Calculated properties

Cu3MnSe4 (space group I-42m)
functional: DFT (r2SCAN)
rms displacement at 298 K (Cu, c): 0.146 Å
rms displacement at 298 K (Cu, perpendicular to c): 0.145 Å
rms displacement at 298 K (Mn, c): 0.136 Å
rms displacement at 298 K (Mn, perpendicular to c): 0.137 Å
rms displacement at 298 K (Se, c): 0.132 Å
rms displacement at 298 K (Se, perpendicular to c): 0.132 Å

zinc-blende CuCl, on the r2SCAN structure
functional: G0W0 from HSE06
calculated band gap: 3.44 eV
experiment: band gap = 3.4 eV (direct)

Cu2CdSiSe2S2 (space group Fmm2, orthorhombic)
functional: HSE06 with spin–orbit coupling
undoped conductivity over relaxation time (900 K): 6.4e-05 ×10¹⁸ per Ω m s

Fe5Ir (space group Cmmm)
functional: DFT (r2SCAN)
field gradient Vzz (Ir): -1.90 ×10²¹ V/m²
field gradient's asymmetry (Ir): 0.61
quadrupole coupling size (Ir): 37.5 MHz
highest NQR line (Ir): 19.8 MHz